r²SCAN+U gives hulsite (Fe3O2(BO3)) a calculated density of 4.75 g/cm^3 and an energy relative to competing phases of -27 meV atom⁻¹. In the lab, Fe3O2(BO3) (paigeite, Pbam) shows a density of 4.7 g/cm³.
LDA gives tetragonal Co2Si3 (P-4c2) a calculated density of 5.80 g/cm^3 and an electronic density of states at the Fermi level N(EF) of 0.77 per eV per atom.
PBE predicts that α-potassium acid fluoride (I4/mcm) has a calculated density of 2.26 g/cm^3, an energy relative to competing phases of 11 meV atom⁻¹ and a cohesive energy of the solid of 3.64 eV atom⁻¹. Measurements on KHF2 (I4/mcm) find a density of 2.37 g/cm³ (α, relative density).
PBE gives La2CH2 (P-3m1) a calculated density of 5.49 g/cm^3, a cohesive energy of the solid of 4.49 eV atom⁻¹ and an electronic density of states at the Fermi level N(EF) of 0.14 per eV per atom.
PBE gives tetragonal CsAlS2 (I-42d) a calculated density of 3.19 g/cm^3, an energy relative to competing phases of 100 meV atom⁻¹ and a cohesive energy of the solid of 3.82 eV atom⁻¹.
r2SCAN gives trigonal Li2BeTeBr2 (P3m1) a calculated density of 3.56 g/cm^3, an energy relative to competing phases of 37 meV atom⁻¹ and a cohesive energy of the solid of 3.26 eV atom⁻¹.
r2SCAN predicts that hexagonal ThRhGe (P-62m) has a calculated density of 11.08 g/cm^3, a cohesive energy of the solid of 6.07 eV atom⁻¹ and an electronic density of states at the Fermi level N(EF) of 0.187 per eV per atom.
r2SCAN gives tetragonal ditantalum pentoxide (I-4m2) a calculated density of 7.55 g/cm^3, an energy relative to competing phases of 61 meV atom⁻¹ and a cohesive energy of the solid of 7.33 eV atom⁻¹. Experimentally, Ta2O5 (orthorhombic) has a density of 8.02 g/cm³ (theoretical density). Experimentally, Ta2O5 (rhombic) has a cohesive energy of 7.1745 eV per atom (0 K).
r2SCAN gives TiOBr (Pmmn) a calculated density of 4.10 g/cm^3, an energy relative to competing phases of 3 meV atom⁻¹ and a cohesive energy of the solid of 5.35 eV atom⁻¹. Experimentally, it has a density of 4.22 g/cm³ (293 K, pycnometry).
r2SCAN predicts that monoclinic USi2B2 (C2/m) has a calculated density of 7.98 g/cm^3, a cohesive energy of the solid of 5.69 eV atom⁻¹ and an electronic density of states at the Fermi level N(EF) of 0.37 per eV per atom.
PBE predicts that brannerite UTi2O6 has a calculated density of 6.28 g/cm^3, an energy relative to competing phases of 12 meV atom⁻¹, a cohesive energy of the solid of 7.06 eV atom⁻¹ and an electronic density of states at the Fermi level N(EF) of 0.83 per eV per atom. Measurements on it find a density of 6.35 g/cm³ (brannerite, single crystal).
PBE predicts that tetragonal KMgP (P4/nmm) has a calculated density of 2.06 g/cm^3 and a cohesive energy of the solid of 2.62 eV atom⁻¹.
PBE gives orthorhombic WBeB (Pnma) a calculated density of 11.79 g/cm^3, an energy relative to competing phases of 10 meV atom⁻¹, a cohesive energy of the solid of 6.43 eV atom⁻¹ and an electronic density of states at the Fermi level N(EF) of 0.31 per eV per atom.
r²SCAN+U predicts that monoclinic CaVO3 (C2/c) has a calculated density of 4.28 g/cm^3 and an energy relative to competing phases of 11 meV atom⁻¹. When CaVO3 (perovskite type, Pnma) is measured, the density is 4.291 g/cm³ (X-ray cell volume).
r²SCAN+U predicts that tetragonal CaScMoO4 (P4122) has a calculated density of 4.32 g/cm^3 and an energy relative to competing phases of 25 meV atom⁻¹.
r2SCAN gives TlAsTeO6 (P312) a calculated density of 5.99 g/cm^3, an energy relative to competing phases of -30 meV atom⁻¹ and a cohesive energy of the solid of 3.84 eV atom⁻¹.